First-principles data

At the LAK on r²SCAN geometries level, a Zn atom (bonded to 5 O at 2.01 to 2.17 Å) in amorphous indium gallium zinc oxide with an atomic ratio of In:Ga:Zn = 5:1:6 (quenched structure 4, no defects) (remark: such values missed their lab check; a learned potential made the glass) shows a QCC C_Q for Zn-67 of 17.6 MHz.
According to LAK on r²SCAN geometries, a Zn atom (bonded to 4 O; to 5 O without the defect; 3.23 Å from the defect) at interstitial H (charge -1; as a hydroxyl; nearest metals Zn at 2.4 Å, Zn at 2.5 Å, Zn at 2.5 Å, Zn at 2.5 Å and Zn at 2.6 Å) in amorphous In-Zn oxide (In:Zn = 1:5) (remark: such values missed their lab check; a learned potential made the glass; it may ionize in a larger cell; metals trap two of the electrons, and in HSE06 such forms are almost never as stable as charge +1) has a QCC C_Q for Zn-67 of 33.2 MHz.